Calculated properties

When orthorhombic Sc4Se (Cmce, No. 64) is calculated with SevenNet-0 (machine-learned potential), the Hill shear modulus is 26.56 GPa, the isotropic Young's modulus in the Voigt–Reuss–Hill (VRH) scheme is 70.01 GPa, the ν (Hill average) is 0.318, the longitudinal sound velocity vl (polycrystalline) is 5.287 km s⁻¹, the transverse sound velocity vt of the polycrystalline aggregate is 2.731 km s⁻¹ and the θD from the mean sound velocity is 315.0 K.
We ran MS-B86bl on CoCrRhSe4 (Cm) (spins parallel) and found that its magnetic moment is 0.3 μ_B/atom.
When monoclinic Cd5HgS3Te3 (Cm, No. 8) (+0.8% equibiaxial strain in (001)) is calculated with HLE17, the electron effective mass is 0.14 m_e.
When tetragonal Ag3BiO4 (I-42m, No. 121) (lattice fixed to that of Ag3NbO4) is calculated with M06-2X, the calculated direct band gap is 2.655 eV.